Calculated properties

At the DFT (r2SCAN) level, orthorhombic SrCa₂Zn₄ in Immm shows an average Sr Bader charge of 1.34 e, an average Ca Bader charge of 1.31 e and an average Zn Bader charge of -0.99 e.
According to r2SCAN+rVV10, tetragonal Ca₂P in I4/mmm has an average Ca Bader charge of 1.27 e and an average P Bader charge of -2.16 e.
At the DFT (r2SCAN) level, rhombohedral Sc₄Pd₂PtAu in R3̄m shows a computed band gap including spin-orbit coupling of 0.00 eV.
At the DFT (r2SCAN) level, BaSrCa2 in P4mm shows a ⟨V_Bader⟩(Ba) of 49.1 Å^3, a ⟨V_Bader⟩(Sr) of 48.4 Å^3 and a ⟨V_Bader⟩(Ca) of 55.2 Å^3.
At the DFT (r2SCAN) level, tetragonal MgHf₂Pd₃ in P4/mmm shows a distance between the nearest hafnium and palladium atoms of 2.79 angstrom and a distance between the nearest magnesium and palladium atoms of 2.85 angstrom.
At the DFT (r2SCAN) level, Sc4Mg in I4/m shows a dNN(Sc–Sc) of 3.22 angstrom and a distance between the nearest scandium and magnesium atoms of 3.25 angstrom.
According to r2SCAN+rVV10, monoclinic C₁₆H₁₁BrO in Pc has an electron effective mass along [010] of 2.7 m0, an electron m* at 20° relative to the a axis of 3.3 m0 and an electron m* at 20° relative to the a–b plane normal of 5.4 m0.
At the DFT (r2SCAN) level, orthorhombic Gd₂SiO₄Te in Pbcm shows a C44 of 54.4 GPa, a C55 of 51.7 GPa and a C66 of 61.3 GPa.
At the r2SCAN shifted to the HSE06 gap level, trigonal CaHfWO₆ in P3̄1c shows a long-wavelength limit of the optical refractive index n∞ of 2.03, a clamped-ion dielectric permittivity ε(∞) of 4.14, a refractive index at a wavelength of 589 nm of 2.08, a Δn (long-wavelength limit) of 0.130, a birefringence at 589 nm of 0.141 and a νd of 28.
According to r2SCAN shifted to the HSE06 gap + spin-orbit coupling, rhombohedral PaHTeS in R3m has a computed blueshift of the absorption onset from the bandgap of 0.36 eV, a direct absorption onset at α = 10 μm⁻¹ of 1.96 eV, a 589 nm absorption coefficient due to k-conserving transitions of 26 per μm and an ideal solar conversion efficiency of a 0.5 micron thick PV cell without phonon-assisted absorption of 20.5 %.
At the DFT (r2SCAN) level, PaPuVO6 in P-31c shows a m(Pa) of 0.06 μ_B, a m(Pu) of 3.86 μ_B and a m(V) of 1.31 μ_B.
According to r2SCAN+rVV10, Cs2SiTeSe2 in C2/m has a computed band gap Eg of 2.13 eV.